Calculated properties

With r²SCAN+rVV10//rev-vdW-DF2, we obtain for Rh(CH₃C(O)CHC(CH₂)O)(CO)₂* on Rh(111) (remark: the same calculation in rev-vdW-DF2 missed its lab check; the slab's lower magnetic state isn't used) an E_f (vs. Rh(s), CH₄(g), H₂O(g), H₂(g)) of 7.11 eV.

Calculations on an O atom (bonded to 4 Hf at 2.03 to 2.42 Å; 4.8 Å into the amorphous HfO2 from the interface) in a stack of amorphous HfO2 on amorphous In3GaZn2O8 with r²SCAN ΔSCF on HSE06 geometries (remark: atoms' shifts narrowly missed their lab check; one small model of the interface; includes this model's interface dipole) yield an O 1s binding energy shift relative to the average inside the amorphous In₃GaZn₂O₈ of 0.08 eV.

Calculations on the F-vacancy pair (F_C–V_Si) in 4H-silicon carbide (space group P6₃mc) (4H polytype, charge 0, spin 1/2, on the hexagonal site of C and the quasi-cubic site of Si, about C1 symmetry, nucleus: Si with 4 C at 1.83 to 1.90 Å, 1.83 Å from the atom with the most spin, the highest in isotropic coupling's size of 3 such) with r²SCAN on HSE06 geometries (remark: the isotropic part lacks core polarization) yield an isotropic part of the ²⁹Si hyperfine tensor of 30.7 MHz and a ²⁹Si anisotropic HFCC A_aniso (A∥ = A_iso + 2A_aniso) of 0.90 MHz.

With LAK on r²SCAN geometries, we obtain for an In atom (bonded to 6 O; 2.55 Å from the defect) at interstitial H (charge +1; as a hydroxyl; nearest metals Ga at 2.5 Å, Ga at 2.5 Å, In at 2.6 Å, Ga at 2.7 Å and In at 3.1 Å) in amorphous 2:2:1 indium-gallium-zinc oxide (remark: such values missed their lab check, which had only other elements; a learned potential made the glass) a ¹¹⁵In nuclear quadrupole coupling constant (C_Q) of -342 MHz.

Calculations on a free-standing (101̄0) slab, 1.12 nm thick, of hexagonal MoP (molybdenum phosphide) (space group P6̄m2) (8 atomic layers, unlike faces with the top one P-terminated, with 9.7 F atoms/nm² adsorbed in an ordered layer on the top face, 300 K, current along [0001]) with RPBE on rescaled r²SCAN geometries (remark: not checked against measurements) yield a Sharvin conductance per width GSh/W at a Fermi-level offset of -0.2 eV of 10.0 G₀/nm, a Sharvin conductance per width GSh/W at a Fermi-level offset of -0.1 eV of 7.99 G₀/nm, a Sharvin conductance per width GSh/W at a Fermi-level offset of +0.1 eV of 7.81 G₀/nm and a Sharvin conductance per width GSh/W at a Fermi-level offset of +0.2 eV of 7.97 G₀/nm.

With PBEsol on rescaled r²SCAN geometries, we obtain for an unsupported nanowire of diameter 0.44 nm with its axis along [21̄1̄0], made of hexagonal Ru (ruthenium) (space group P6₃/mmc) (3 atoms per repeat) (remark: not checked against measurements) an energy ΔE above the bulk crystalline phase (T = 0 K) of 2.892 eV atom⁻¹ and an excess energy per unit nominal surface area at 0 K of 3.78 J m-2.

Calculations on an interstitial B atom (Bᵢ) in cubic yttrium oxide (space group Ia3̄) with r2SCAN (remark: the spin is unsure; a lower state may be missing) yield a N_unpaired (q = +3) of 0.0, a N_unpaired (q = +2) of 1, a N_unpaired (q = +1) of 0.0, a N_unpaired (q = 0) of 1 and a N_unpaired (q = -1) of 0.0.

With transition-state theory on rev-vdW-DF2//r²SCAN+rVV10, we obtain for the reaction O-Ru(C5H5)(CO)2* + H2O → O-Ru(OH)(CO)2* + CpH (co-reactant's ligand exchange; following O-H* + RuCpEt(CO)2 → O-Ru(C5H5)(CO)2* + C2H6; the grafted Ru is bonded to one O of the surface) on hydroxylated α-cristobalite SiO₂(101) with 4.9 single silanols per nm² (1.63 nm² cell) (remark: r2SCAN+rVV10 missed its lab check on barriers; the products lie above the transition state) a base-10 logarithm of the per-site rate (s⁻¹, per free site) of barrier crossing from the gas at 1 Torr and 100 °C of -10.5, a base-10 logarithm of the per-site rate (s⁻¹, per free site) of barrier crossing from the gas at 1 Torr and 200 °C of -7.9, a base-10 logarithm of the per-site rate (s⁻¹, per free site) of barrier crossing from the gas at 1 Torr and 300 °C of -6.1, a base-10 logarithm of the per-site rate (s⁻¹, per free site) of barrier crossing from the gas at 1 Torr and 400 °C of -4.9, a log10 of the rate coefficient in s⁻¹ for crossing the barrier out of the adsorbed state at 100 °C of -6.8 and a log10 of the rate coefficient in s⁻¹ for crossing the barrier out of the adsorbed state at 200 °C of -2.6.

Calculations on CH₂CHCHCH* dissociation to CHCHCHCH* + H* on the TiN(100) surface exposing both N and Ti with optB88-vdW//rev-vdW-DF2 (remark: not checked against measurements) yield a ΔE_rxn (species adsorbed separately) of 0.97 eV.

Calculations on the gas-phase insertion reaction of SiH₂ with Ti(CH₃)Cl₃ giving Ti(SiH₂Cl)(CH₃)Cl₂ with ωB97M-V//ωB97X-D3(BJ) (remark: this method missed its lab check on transition metals' reaction enthalpies) yield a ΔH_rxn at 298 K of -131.8 kJ mol⁻¹, a reaction free energy ΔG at 100 °C and 1 bar of -78.3 kJ mol⁻¹, a reaction free energy ΔG at 200 °C and 1 bar of -62.7 kJ mol⁻¹, a reaction free energy ΔG at 300 °C and 1 bar of -47.0 kJ mol⁻¹ and a reaction free energy ΔG at 400 °C and 1 bar of -31.2 kJ mol⁻¹.

With HSE06, we obtain for the vacancy-vacancy pair (V_O–V_O) in monoclinic HfZrO₄ (HZO) (space group Pc) (polar orthorhombic phase, Hf and Zr in alternate (001) planes, charge -1, spin 1/2, on the O site with 2 Hf and 2 Zr at a mean 2.19 Å and the O site with 2 Hf and 2 Zr at a mean 2.19 Å, about C1 symmetry, nucleus: Zr with 6 O at 2.09 to 2.33 Å, 3.44 Å from the atom with the most spin) (remark: hardly checked against measurements for such a metal; this charge is never the stable one; the orbital term is left out, and may be large; the isotropic part lacks core polarization) a Zr-91 spin-dipolar hyperfine constant A_dip (A∥ = A_iso + 2A_dip) of 1.77 MHz.

Calculations on a Hf-on-Al substitution (Hf_Al) in corundum (alumina) (net spin 1 μB at charge 0 and 0 μB at charge -1) with HSE06 (remark: one vibration describes it poorly; such barriers missed their lab check, and real ones can be far lower) yield an Eb,n (classical, CC diagram, q = 0 before capture) of 0.54 eV.